Q: What does r²SCAN give for Ca2Ni2In in No. 71?
A: The electronic DOS at the Fermi energy is 0.70 per eV per atom.

Q: What does HSE06 give for Pa2PuO7 in R-3m?
A: The calculated band gap Eg is 2.9 eV.

Task: estimate the r²SCAN result for Zr4Fe4Ge7 in No. 139.
Answer: Zr-4d N(EF) per eV per Zr atom 0.63, Fe-3d N(EF) per eV per Fe atom 0.73, Ge-4s N(EF) per eV per Ge atom 0.014 and Ge-4p N(EF) per eV per Ge atom 0.12

Task: estimate the r²SCAN with spin–orbit coupling result for La3InS6 in No. 18.
Answer: r²SCAN bandgap including SOC 1.38 eV

Q: What does r²SCAN give for NaTm(SeO4)2 in No. 2 (remark: 4f levels left out)?
A: The hydrostatic pressure coefficient of the energy gap is 53.5 meV/GPa, the calculated volumetric deformation potential of the energy gap is -3.67 eV, the calculated V(∂Eg^dir/∂V) is -3.67 eV and the B is 68.7 GPa.

Q: What does r²SCAN give for orthorhombic Er5Si4?
A: The Si–Si nearest-neighbor distance is 2.47 Å and the shortest Er–Si bond length is 2.82 Å.

Task: estimate the r²SCAN result for NpAs2 in No. 129.
Answer: reflectance at a wavelength of 450 nm 43 %, reflectance at a wavelength of 550 nm 51 %, reflectance at a wavelength of 633 nm 49 % and reflectance at a wavelength of 650 nm 49 %

Task: estimate the r²SCAN result for Y3Mg3Pt2Ga in P-62m.
Answer: ε2^inter(3 eV) 9.4 and ε2^inter(5 eV) 6.6

Task: estimate the r²SCAN+rVV10 shifted to the HSE06 gap result for KUSe3S in No. 11.
Answer: long-wavelength refractive index 2.82, electronic contribution to the dielectric constant 7.96, index of refraction n for 589 nm light 3.63, optical anisotropy Δn in the long-wavelength limit 0.602, birefringence at a wavelength of 589 nm 1.459 and direct absorption onset at α = 1 μm⁻¹ 1.67 eV

Q: What does r²SCAN give for SrFeAl3 in No. 221?
A: The ε2^inter(3 eV) is 18 and the ε2^inter(5 eV) is 8.3.

Task: estimate the r²SCAN result for Ta2Pt3Se8 in No. 55.
Answer: Pt 5d PDOS per atom integrated over occupied states 8.6, DOS-weighted average of E − E_VBM over occupied Pt 5d states -3.17 eV, Ta 5d PDOS per atom integrated over occupied states 3.8, Se 4p PDOS per atom integrated over occupied states 4.3 and DOS-weighted average of E − E_VBM over occupied Se 4p states -3.06 eV

Q: What does r²SCAN give for MgVGe in No. 129?
A: The total magnetic moment per atom is 0.0 μB/atom.